Computed values

Within r2SCAN with HSE06 band edges + a hydrogenic model with r2SCAN's band mass, the point defect Ti(Zn) in wurtzite OZn (remark: less sure for a partly filled d or f shell; the host's gap may be too narrow; this method missed its lab check) is found to have a double donor level (2+/+) above E_v of 2.41 eV, a double donor level (2+/+) below E_c of 0.13 eV, a donor level (+/0) above E_v of 2.51 eV and a donor level (+/0) below E_c of 0.03 eV.
Within DFT-r2SCAN, an O atom (bonded to 1 In, 1 Ga and 1 Zn; 3.21 Å from the defect) at interstitial H (charge +1; as a hydroxyl; nearest metals Ga at 2.4 Å, In at 2.7 Å, Ga at 2.8 Å, Zn at 2.9 Å and In at 3.5 Å) in amorphous InGaZnO4 with a low mass density of 5.53 g cm⁻³ (remark: such values missed their lab check; a learned potential made the glass) is found to have an electric quadrupole coupling constant C_Q of the O-17 nucleus of 4.47 MHz and an asymmetry parameter of the nuclear quadrupole interaction of 0.71.